First-principles data

## zinc-blende SiGe
GFN1-xTB (tight binding) results
highest zone-center phonon frequency of the computed cell: 332.6 cm-1
alloy formation energy referenced to the Fd-3m phases of germanium and silicon: -50.91 meV/atom